{"compound": "BaK3Se2Br", "space_group": "P4/mmm", "method": "PET-OMat-S (machine-learned potential)", "lowest optical-branch frequency at the BZ center (negative for an imaginary mode) [cm-1]": -29.31}
{"compound": "Al2AsSb", "space_group": "Pmn21", "method": "GLLB-SC", "electron effective mass [mₑ]": 0.35}
{"compound": "BiHfSrKO6", "space_group": "F-43m", "method": "LDA", "remark": "doubtful", "electron effective mass [mₑ]": 0.36}
{"compound": "Ga3AsSb2", "space_group": "I-4m2", "system": "[001] axis strained uniaxially by -1.2%", "method": "MACE-MPA-0+D3(BJ) (machine-learned potential)", "strain energy per atom [meV per atom]": 0.505, "uniaxial stress σ (positive in tension) [GPa]": -0.498}
{"compound": "AgLiCl2", "space_group": "R-3m", "method": "PBE", "formation energy [eV atom⁻¹]": -1.12}
{"compound": "CuPt-ordered In2PAs", "system": "[0001] axis strained uniaxially by -0.5%", "method": "r2SCAN", "remark": "without LO-TO splitting", "highest Γ-point phonon frequency [cm-1]": 307}
{"compound": "Mn2VSr3O9", "space_group": "R-3m", "method": "PBE+U", "highest spin magnetic moment among all atomic sites [Bohr magnetons]": 3.510}
{"compound": "Ni3MnK4F12", "space_group": "R-3m", "method": "PBE+U", "a-axis length [angstrom]": 5.892, "lattice constant c [angstrom]": 29.63}